Simulation summary

MoSSe (space group P3m1); PBE+D3(BJ); calculated direct gap E_g,dir: 0.605 eV
InSe, two-dimensional structure; HSEsol; calculated direct gap E_g,dir: 2.568 eV
B2NP (space group P3m1), -1% biaxial strain in the (11-20) plane; GW (G0W0 from PBE); calculated direct gap E_g,dir: 1.847 eV
MgTiO3 (space group Pm-3m); HSE06; calculated direct gap E_g,dir: 3.644 eV [observed: MgTiO3 (geikielite, R-3): band gap 3.7 eV]
ordered MgGe0.5Si0.5O3 (space group R3), shear strain of +4.5% between the [11-20] and [0001] directions; r²SCAN+D3(BJ); calculated direct gap E_g,dir: 5.229 eV
ordered Ge2.5Si0.5N4 (space group Pm), +0.75% strain applied along the [010] axis; HSE06@PBE; calculated direct gap E_g,dir: 3.701 eV
HfSiO4 (space group Cmmm), at 6 GPa; r²SCAN; calculated direct gap E_g,dir: 2.490 eV
KNbO3 (space group Amm2), Pm before optimization; GW (G0W0 from PBE); calculated direct gap E_g,dir: 4.457 eV